Simulation summary

[LDA] In2GaP3 (P3m1), +1.5% uniaxial strain along [0001]: hole mass (harmonic mean over directions) = 0.127 m_e